{"compound": "rhombohedral Ni2MnReO6", "space_group": "R3", "method": "r2SCAN meta-GGA", "net spin moment [Bohr magnetons per atom]": 0.20}